Computed values

DFT-r2SCAN run on Ir3 Ti1 Zn2 in No. 65, 193Ir Mössbauer effect finished: average isomer shift relative to Ir metal = -0.31 mm/s